Crystal, Case, Method, Remark, Result
non-crystalline In–Ga–Zn oxide with [In]:[Ga]:[Zn] = 5:1:6, "Zn atom (bonded to 5 O; to 4 O without the defect; 3.99 Å from the defect) at an O vacancy holding one H (charge +1; as H on metal; the missing O was bonded to 2 In and 1 Ga; nearest metals Ga at 1.8 Å, In at 2.5 Å, In at 2.5 Å, Zn at 3.2 Å and In at 3.6 Å)", HSE06 on r2SCAN geometries, such values missed their lab check; a learned potential made the glass, ⁶⁷Zn NQCC (C_Q) -11.6 MHz
amorphous In-Zn-O with In:Zn = 1:5, "Zn atom (bonded to 4 O; 3.22 Å from the defect) at interstitial H (charge -1; as H on metal; nearest metals Zn at 1.7 Å, In at 1.9 Å, Zn at 2.7 Å, Zn at 2.8 Å and Zn at 3.0 Å)", r²SCAN, such values missed their lab check; a learned potential made the glass; usually not the lowest form at this charge; includes a lasting rearrangement of the glass, ⁶⁷Zn NQCC (C_Q) 22.0 MHz; η (EFG) 0.26
amorphous In-Ga-Zn oxide (In:Ga:Zn = 2:1:3), "Zn atom (bonded to 4 O; 3.13 Å from the defect) at an O vacancy holding two H (charge +2; as one H on metal and a hydroxyl; the missing O was bonded to 1 Ga and 3 Zn; nearest metals Zn at 1.9 Å, Zn at 2.0 Å, Zn at 2.3 Å, Ga at 3.1 Å and Zn at 3.4 Å)", r²SCAN, such values missed their lab check; a learned potential made the glass, ⁶⁷Zn NQCC (C_Q) 15.2 MHz; η (EFG) 0.64
amorphous Ga-Zn oxide (Ga:Zn = 2:1), "Zn atom (bonded to 4 O at 1.93 to 1.99 Å), defect-free, quenched sample 8", r2SCAN with semicore states, "such values missed their lab check; a learned potential made the glass; the sign means little, as η is near 1", ⁶⁷Zn NQCC (C_Q) 11.8 MHz
amorphous Ga-Zn oxide (Ga:Zn = 1:2), "Zn atom (bonded to 4 O; 2.60 Å from the defect) at interstitial H (charge -1; as a hydroxyl; nearest metals Zn at 2.4 Å, Zn at 2.5 Å, Zn at 2.6 Å, Zn at 2.6 Å and Ga at 3.2 Å)", LAK on r2SCAN geometries, "such values missed their lab check; a learned potential made the glass; metals trap two of the electrons, and in HSE06 such forms are almost never as stable as charge +1; includes a lasting rearrangement of the glass", ⁶⁷Zn NQCC (C_Q) 39.4 MHz
amorphous In-Zn oxide (In:Zn = 1:3), "Zn atom (bonded to 3 O; 3.89 Å from the defect) at interstitial H (charge +1; as a hydroxyl; nearest metals Zn at 2.3 Å, Zn at 2.5 Å, In at 2.6 Å, In at 2.9 Å and Zn at 2.9 Å)", HSE06 on r2SCAN geometries, such values missed their lab check; a learned potential made the glass; includes a lasting rearrangement of the glass, ⁶⁷Zn NQCC (C_Q) 55.1 MHz
amorphous In-Zn-O with In:Zn = 5:1, "Zn atom (bonded to 5 O at 1.98 to 2.10 Å), melt-quench model no. 5, without defects", r2SCAN with semicore states, such values missed their lab check; a learned potential made the glass, ⁶⁷Zn NQCC (C_Q) 14.8 MHz
amorphous Ga-Zn oxide (Ga:Zn = 1:5), "Zn atom (bonded to 4 O; 3.64 Å from the defect) at interstitial H (charge -1; as H on metal; nearest metals Zn at 1.6 Å, Zn at 1.6 Å, Zn at 2.8 Å, Zn at 2.9 Å and Zn at 3.2 Å)", LAK on r2SCAN geometries, such values missed their lab check; a learned potential made the glass; usually not the lowest form at this charge; includes a lasting rearrangement of the glass, ⁶⁷Zn NQCC (C_Q) 30.6 MHz
non-crystalline In–Ga–Zn oxide with [In]:[Ga]:[Zn] = 2:3:1, "Zn atom (bonded to 4 O; 3.53 Å from the defect) at an O vacancy (charge 0; the missing O was bonded to 2 In and 1 Ga; nearest metals Ga at 1.5 Å, In at 1.7 Å, In at 2.5 Å, Ga at 2.8 Å and Zn at 3.1 Å)", LAK on r2SCAN geometries, such values missed their lab check; a learned potential made the glass, ⁶⁷Zn NQCC (C_Q) 6.9 MHz
non-crystalline In–Ga–Zn oxide with [In]:[Ga]:[Zn] = 1:4:1, "Zn atom (neighbours O at 1.90, 2.05, 2.07 and 2.39 Å; H at 1.64 Å; nearest metal Ga at 2.79 Å; 1.64 Å from the defect) at an O vacancy holding one H (charge -1; as H on metal; the missing O was bonded to 3 Ga and 1 Zn; nearest metals Ga at 1.5 Å, Ga at 1.8 Å, Zn at 2.2 Å, Ga at 2.4 Å and Zn at 3.4 Å)", LAK on r2SCAN geometries, "such values missed their lab check; a learned potential made the glass; it may ionize in a larger cell; metals trap two of the electrons, and in HSE06 such forms are almost never as stable as charge +1", ⁶⁷Zn NQCC (C_Q) -22.1 MHz; η (EFG) 0.60
non-crystalline In–Ga–Zn oxide with [In]:[Ga]:[Zn] = 3:1:1, "Zn atom (bonded to 4 O; 3.79 Å from the defect) at an O vacancy with one H 2.2 Å away (charge -1; as H on metal; the missing O was bonded to 2 In and 1 Zn; the metals nearest to the vacant site are In at 1.6 Å, Zn at 1.7 Å, In at 2.4 Å, Ga at 3.3 Å and In at 3.5 Å)", LAK on r2SCAN geometries, "such values missed their lab check; a learned potential made the glass; it may ionize in a larger cell; metals trap two of the electrons, and in HSE06 such forms are almost never as stable as charge +1", ⁶⁷Zn NQCC (C_Q) 20.2 MHz
amorphous In-Zn oxide (In:Zn = 1:2), "Zn atom (bonded to 4 O and 1 H; to 5 O without the defect; 1.99 Å from the defect) at an O vacancy holding two H (charge +2; as one H on metal and a hydroxyl; the missing O was bonded to 1 In and 3 Zn; nearest metals Zn at 1.7 Å, In at 1.9 Å, Zn at 2.2 Å, Zn at 2.7 Å and In at 3.3 Å)", r²SCAN, such values missed their lab check; a learned potential made the glass, ⁶⁷Zn NQCC (C_Q) -11.8 MHz; η (EFG) 0.66
amorphous InGaZnO₄ (a-InGaZnO₄), "Zn atom (bonded to 4 O; 2.52 Å from the defect) at interstitial H (charge +1; as a hydroxyl; nearest metals In at 2.5 Å, Zn at 2.5 Å, Zn at 2.5 Å, Ga at 2.8 Å and Zn at 3.1 Å)", LAK on r2SCAN geometries, such values missed their lab check; a learned potential made the glass, ⁶⁷Zn NQCC (C_Q) 14.0 MHz
amorphous In-Zn oxide (In:Zn = 1:1), "Zn atom (bonded to 4 O; 3.65 Å from the defect) at an O vacancy holding one H (charge -1; as H on metal; the missing O was bonded to 1 In and 2 Zn; nearest metals Zn at 1.7 Å, Zn at 1.9 Å, In at 2.1 Å, Zn at 3.3 Å and Zn at 3.5 Å)", r²SCAN, "such values missed their lab check; a learned potential made the glass; it may ionize in a larger cell; metals trap two of the electrons, and in HSE06 such forms are almost never as stable as charge +1", ⁶⁷Zn NQCC (C_Q) 27.3 MHz; η (EFG) 0.38
non-crystalline In–Ga–Zn oxide with [In]:[Ga]:[Zn] = 5:1:3, "Zn atom (with a share of the trapped electrons; neighbours O at 2.00, 2.02 and 2.03 Å; nearest metal Ga at 2.46 Å; 1.57 Å from the defect) at an O vacancy (charge 0; the missing O was bonded to 1 In, 1 Ga and 1 Zn; nearest metals Ga at 1.4 Å, Zn at 1.6 Å, In at 2.1 Å, Zn at 3.3 Å and Zn at 3.4 Å)", r²SCAN, such values missed their lab check; a learned potential made the glass, ⁶⁷Zn NQCC (C_Q) 11.7 MHz; η (EFG) 0.59
amorphous Ga-Zn-O with Ga:Zn = 1:1, "Zn atom (bonded to 4 O; 3.41 Å from the defect) at interstitial H (charge +1; as a hydroxyl; nearest metals Ga at 2.4 Å, Ga at 2.5 Å, Zn at 2.8 Å, Zn at 2.8 Å and Ga at 3.0 Å)", r²SCAN, such values missed their lab check; a learned potential made the glass, ⁶⁷Zn NQCC (C_Q) 17.3 MHz; η (EFG) 0.51
non-crystalline In–Ga–Zn oxide with [In]:[Ga]:[Zn] = 4:1:1, "Zn atom (bonded to 5 O at 1.96 to 2.35 Å), melt-quench model no. 5, without defects", LAK on r2SCAN geometries, such values missed their lab check; a learned potential made the glass, ⁶⁷Zn NQCC (C_Q) 11.3 MHz
non-crystalline In–Ga–Zn oxide with [In]:[Ga]:[Zn] = 1:1:4, "Zn atom (bonded to 4 O; to 5 O without the defect; 2.18 Å from the defect) at an O vacancy (charge 0; the missing O was bonded to 2 In and 2 Zn; nearest metals In at 1.5 Å, Zn at 1.8 Å, Zn at 2.2 Å, Ga at 3.0 Å and In at 3.1 Å)", r²SCAN, such values missed their lab check; a learned potential made the glass, ⁶⁷Zn NQCC (C_Q) -7.1 MHz; η (EFG) 0.67
amorphous In-Zn-O with In:Zn = 2:1, "Zn atom (bonded to 4 O; 2.98 Å from the defect) at interstitial H (charge +1; as a hydroxyl; nearest metals Zn at 2.4 Å, Zn at 2.6 Å, In at 2.7 Å, In at 2.9 Å and In at 2.9 Å)", HSE06 on r2SCAN geometries, such values missed their lab check; a learned potential made the glass, ⁶⁷Zn NQCC (C_Q) -24.6 MHz
non-crystalline In–Ga–Zn oxide with [In]:[Ga]:[Zn] = 1:3:6, "Zn atom (bonded to 5 O; 3.55 Å from the defect) at interstitial H (charge -1; as a hydroxyl; nearest metals Ga at 2.5 Å, Zn at 2.7 Å, Ga at 2.8 Å, Zn at 2.9 Å and In at 2.9 Å)", LAK on r2SCAN geometries, "such values missed their lab check; a learned potential made the glass; metals trap two of the electrons, and in HSE06 such forms are almost never as stable as charge +1; includes a lasting rearrangement of the glass", ⁶⁷Zn NQCC (C_Q) -13.6 MHz
amorphous Ga-Zn-O with Ga:Zn = 5:1, "Zn atom (bonded to 5 O; 3.56 Å from the defect) at an O vacancy holding one H (charge +1; as H on metal; the missing O was bonded to 3 Ga; nearest metals Ga at 1.9 Å, Ga at 2.0 Å, Ga at 2.3 Å, Ga at 3.4 Å and Ga at 3.4 Å)", HSE06 on r2SCAN geometries, such values missed their lab check; a learned potential made the glass, ⁶⁷Zn NQCC (C_Q) -11.7 MHz
non-crystalline In–Ga–Zn oxide with [In]:[Ga]:[Zn] = 2:1:2, "Zn atom (bonded to 4 O; 3.74 Å from the defect) at an O vacancy with one H 2.2 Å away (charge -1; as H on metal; the missing O was bonded to 3 In and 1 Ga; the metals nearest to the vacant site are Ga at 1.6 Å, In at 2.2 Å, In at 2.5 Å, In at 2.5 Å and Ga at 3.4 Å)", r²SCAN, "such values missed their lab check; a learned potential made the glass; it may ionize in a larger cell; metals trap two of the electrons, and in HSE06 such forms are almost never as stable as charge +1", ⁶⁷Zn NQCC (C_Q) 16.2 MHz; η (EFG) 0.50